At the r²SCAN level, a neutral Se vacancy (site 2 of 3) in a sheet of ZrSnSe4 (36-atom cell) shows a height between the outermost atoms of 4.415 Å, a mean outward shift of the defect site's first shell of neighbours of -0.173 Å and a largest shift of a host atom of 0.469 Å.
According to PBEsol, the (100) facet of monoclinic ordered Ga0.6Al0.4Sb in C2 (19.4 Å thick film) has a surface energy of 0.73 J/m².
At the PET-OMat-S (machine-learned potential) level, AgHg2GaSe2S2 in Fmm2 shows a shear modulus (Hill average) of 16.57 GPa, a Young's modulus (Hill average) of 44.67 GPa, a highest zone-centre vibration of the computed cell of 294.1 cm⁻¹, an energy of mixing from AgHg2GaSe4 and AgHg2GaS4 in the I-42m structure of 5.270 meV/atom, a Poisson's ratio (Hill average) of 0.347 and a longitudinal speed of sound in a polycrystal of 3.351 km/s.
At the MACE-MPA-0 (machine-learned potential) level, monoclinic Ir2NiRu5Cu4 in Cm shows a volume of 13.3 Å³ per atom.
According to PBEsol, the (100) surface of CaPt2Ga2 in P4/nmm (6.1 Å film) has a density of states within about 0.2 eV of the Fermi level of 0.306 states/eV per atom.
At the PBEsol level, cubic Fe4PtPd in F-43m shows a lattice constant a of 6.655 Å.
According to r²SCAN, the (11-20) surface of CaYPt4Sn2 in P-6m2 (6.8 Å film) has a surface energy of 1.17 J/m².
At the MS0 level, neutral interstitial O in tetragonal La2Y2Sn2O in I4/mmm (35-atom cell, μ_i = μ_i(pure element)) (remark: doubtful: it includes the strain energy of another functional's geometry) shows a formation energy of -4.98 eV.